## Ge2Te3 (C2/m, no. 12)
r2SCAN results
calculated density: 4.61 g/cc
formation energy ΔEcp relative to the most competing phases: 20 meV per atom
atomisation energy per atom: 2.95 eV/atom

## SmNiSb2 (P4/nmm, no. 129)
r2SCAN results
calculated density: 8.16 g/cc
formation energy ΔEcp relative to the most competing phases: 48 meV per atom
electronic DOS g(EF): 0.57 per eV per atom

## HfTeSe (P3m1, no. 156)
r²SCAN+rVV10 results
calculated density: 7.60 g/cc
formation energy ΔEcp relative to the most competing phases: 8 meV per atom
atomisation energy per atom: 5.22 eV/atom
electronic DOS g(EF): 0.03 per eV per atom

## Ga2ZrF6 (P-3m1, no. 164)
r²SCAN+rVV10 results
calculated density: 3.47 g/cc
formation energy ΔEcp relative to the most competing phases: 179 meV per atom
atomisation energy per atom: 4.89 eV/atom

## SrIn12O19 (P63/mmc, no. 194)
r2SCAN results
calculated density: 6.73 g/cc
formation energy ΔEcp relative to the most competing phases: 76 meV per atom
atomisation energy per atom: 4.50 eV/atom

## SbTe2 (P-3m1, no. 164)
optB86b-vdW results
calculated density: 6.58 g/cc
formation energy ΔEcp relative to the most competing phases: 58 meV per atom
electronic DOS g(EF): 0.67 per eV per atom

## Sc5Sb4Se (Immm)
r2SCAN results
calculated density: 5.37 g/cc
formation energy ΔEcp relative to the most competing phases: 10 meV per atom
atomisation energy per atom: 4.54 eV/atom
electronic DOS g(EF): 0.26 per eV per atom

## Ag3ZrTe4 (P-43m, no. 215)
r2SCAN results
calculated density: 5.75 g/cc
formation energy ΔEcp relative to the most competing phases: 55 meV per atom
atomisation energy per atom: 3.33 eV/atom
electronic DOS g(EF): 1.11 per eV per atom

## LaHfN2 (R-3m, no. 166)
r2SCAN results
calculated density: 10.02 g/cc
formation energy ΔEcp relative to the most competing phases: -10 meV per atom
atomisation energy per atom: 6.74 eV/atom
electronic DOS g(EF): 0.27 per eV per atom

## In4SbAs3 (P-43m, no. 215)
r²SCAN+rVV10 results
calculated density: 5.63 g/cc
formation energy ΔEcp relative to the most competing phases: 18 meV per atom
atomisation energy per atom: 3.12 eV/atom

## LiAgAl2Se4 (I-4, no. 82)
r2SCAN results
calculated density: 4.21 g/cc
formation energy ΔEcp relative to the most competing phases: -2 meV per atom
atomisation energy per atom: 3.73 eV/atom

## PbBPO5 (P3121)
r2SCAN results
calculated density: 5.73 g/cc
formation energy ΔEcp relative to the most competing phases: -7 meV per atom
atomisation energy per atom: 5.61 eV/atom

## Hf3Rh (I-42m)
PBEsol results
calculated density: 13.63 g/cc
formation energy ΔEcp relative to the most competing phases: 32 meV per atom
electronic DOS g(EF): 1.16 per eV per atom

## AgTe (C2/m, no. 12)
optB86b-vdW results
calculated density: 6.88 g/cc
formation energy ΔEcp relative to the most competing phases: 95 meV per atom
electronic DOS g(EF): 0.26 per eV per atom
expt.: AgTe (empressite, Pnma): density 7.61 g/cm³

## Na2HgSnSe4 (I-4, no. 82)
r²SCAN+rVV10 results
calculated density: 4.74 g/cc
formation energy ΔEcp relative to the most competing phases: 45 meV per atom
atomisation energy per atom: 2.89 eV/atom

## Sc2NiS (R-3m, no. 166)
r2SCAN results
calculated density: 4.24 g/cc
formation energy ΔEcp relative to the most competing phases: 175 meV per atom
atomisation energy per atom: 5.04 eV/atom
electronic DOS g(EF): 0.71 per eV per atom

## Ba2Cu3Sn5 (Ibam, no. 72)
r2SCAN results
calculated density: 7.03 g/cc
formation energy ΔEcp relative to the most competing phases: 29 meV per atom
atomisation energy per atom: 3.60 eV/atom
electronic DOS g(EF): 0.37 per eV per atom

## Nb2Mn3Al (P63/mmc, no. 194)
r2SCAN results
calculated density: 7.06 g/cc
formation energy ΔEcp relative to the most competing phases: -13 meV per atom
atomisation energy per atom: 4.54 eV/atom
electronic DOS g(EF): 0.56 per eV per atom

## V8Ru (I4/mmm, no. 139)
r2SCAN results
calculated density: 7.12 g/cc
formation energy ΔEcp relative to the most competing phases: 3 meV per atom
atomisation energy per atom: 5.02 eV/atom
electronic DOS g(EF): 1.28 per eV per atom

## V7Ge (Im-3m, no. 229)
r²SCAN+rVV10 results
calculated density: 6.78 g/cc
formation energy ΔEcp relative to the most competing phases: 29 meV per atom
atomisation energy per atom: 4.99 eV/atom
electronic DOS g(EF): 0.85 per eV per atom

## Fe6Ga (R-3m, no. 166)
r2SCAN results
calculated density: 8.07 g/cc
formation energy ΔEcp relative to the most competing phases: 5 meV per atom
atomisation energy per atom: 4.47 eV/atom
electronic DOS g(EF): 0.44 per eV per atom

## HgZn3Se4 (Pmn21, no. 31)
r²SCAN+rVV10 results
calculated density: 6.19 g/cc
formation energy ΔEcp relative to the most competing phases: 15 meV per atom
atomisation energy per atom: 2.74 eV/atom

## CuCd2AlS4 (I-4, no. 82)
r2SCAN results
calculated density: 4.27 g/cc
formation energy ΔEcp relative to the most competing phases: 7 meV per atom
atomisation energy per atom: 3.56 eV/atom

## Bi2SiO5 (Cmc21)
r2SCAN results
calculated density: 7.82 g/cc
formation energy ΔEcp relative to the most competing phases: 11 meV per atom
atomisation energy per atom: 4.91 eV/atom

## Zr5Zn4 (P63/mcm, no. 193)
r2SCAN results
calculated density: 6.92 g/cc
formation energy ΔEcp relative to the most competing phases: 55 meV per atom
atomisation energy per atom: 4.05 eV/atom
electronic DOS g(EF): 0.68 per eV per atom

## Cu4AuAl (C2/m, no. 12)
r2SCAN results
calculated density: 10.22 g/cc
formation energy ΔEcp relative to the most competing phases: 13 meV per atom
atomisation energy per atom: 3.92 eV/atom
electronic DOS g(EF): 0.29 per eV per atom

## ZnZrNb2O8 (C2/c, no. 15)
r2SCAN results
calculated density: 5.80 g/cc
formation energy ΔEcp relative to the most competing phases: 5 meV per atom
atomisation energy per atom: 6.48 eV/atom

## Mn11Pd21 (P4/mmm, no. 123)
r2SCAN results
calculated density: 9.92 g/cc
formation energy ΔEcp relative to the most competing phases: 22 meV per atom
atomisation energy per atom: 4.24 eV/atom
electronic DOS g(EF): 0.45 per eV per atom

## BaYbCo4O7 (Cc, no. 9)
r²SCAN+U+rVV10 results
calculated density: 6.33 g/cc
formation energy ΔEcp relative to the most competing phases: 19 meV per atom

## La3Ga5GeO14 (P3, no. 143)
r2SCAN results
calculated density: 5.93 g/cc
formation energy ΔEcp relative to the most competing phases: 0 meV per atom
atomisation energy per atom: 5.67 eV/atom

## ZrGa (I41/amd, no. 141)
r2SCAN results
calculated density: 6.95 g/cc
formation energy ΔEcp relative to the most competing phases: -53 meV per atom
atomisation energy per atom: 4.98 eV/atom
electronic DOS g(EF): 0.47 per eV per atom

## Sc3P2Te (Immm, no. 71)
r2SCAN results
calculated density: 4.29 g/cc
formation energy ΔEcp relative to the most competing phases: 85 meV per atom
atomisation energy per atom: 5.09 eV/atom
electronic DOS g(EF): 0.33 per eV per atom